First-principles data

Pd₂LuSi₂ [I4/mmm, No. 139], Au incorporated on the Pd sublattice, 1 out of 10 / r2SCAN+SOC / density of states within about 0.4 eV of the Fermi level: 0.427 states/eV per atom
PdZr₂Si₂ [P4/mbm, No. 127], neutral Si self-interstitial, supercell size: 40 atoms / DFT (r2SCAN) / density of states within about 0.4 eV of the Fermi level: 0.333 states/eV per atom
Ba₂TeH₂ [I4/mmm, No. 139] / DFT (r2SCAN) / shear modulus (Hill average): 18.24 GPa / Young's modulus (Hill average): 46.01 GPa / elastic constant C11: 72.06 GPa / elastic constant C12: 12.80 GPa / elastic constant C13: 20.32 GPa / elastic constant C33: 43.32 GPa
TiHfAsP(112̄0) surface [P3̄m1, No. 164], 9.0 Å thick film / DFT (PBEsol) / surface energy: 1.91 J/m²
Pd3NiS4 [P42/m] / DFT (PBEsol) / formation energy: -0.45 eV per atom
Cr₅W [P1̄, No. 2] / PET-OMat-S (machine-learned potential) / bulk modulus: 226 GPa
skutterudite Pt₄SrGe₁₂, Ga incorporated on the Ge sublattice, 1 out of 24 / DFT (r2SCAN) / lattice constant a: 8.689 Å / mean distance from the doped site to its 4 nearest neighbours: 2.621 Å / change in volume per atom: 0.204 %
ZrTi3C2Se2 [P3m1] / PET-OMAD-S+D3(BJ) (machine-learned potential) / shear modulus (Hill average): 130.0 GPa / Young's modulus (Hill average): 312.1 GPa / elastic constant C11: 311.0 GPa / elastic constant C12: 90.87 GPa / elastic constant C13: 104.2 GPa / elastic constant C33: 349.3 GPa
LiAuP2 [C2/m], Hg substituting for Au, 1 in 12 / DFT (PBEsol) (remark: doubtful) / substitution energy: 0.40 eV
WSnCdO₆ [P4₂nm, No. 102], neutral Cd vacancy, supercell size: 36 atoms / optPBE-vdW (remark: doubtful: the cell isn't fully relaxed) / net spin moment of the cell: 1.35 μB / largest spin moment on one atom: 0.153 μB
Ta₂Sr₅Sb₂O₁₅ [P3m1, No. 156] / DFT (r2SCAN) (remark: doubtful: the cell and its end members may not have kept one structure) / energy of mixing from Sr5Ta4O15 and Sr5Sb4O15 in the P-3m1 structure: -13.75 meV/atom
Al₂Pd [Fm3̄m, No. 225], Fe incorporated on the Pd sublattice, 1 out of 16 / DFT (r2SCAN) (remark: doubtful) / substitution energy: 2.45 eV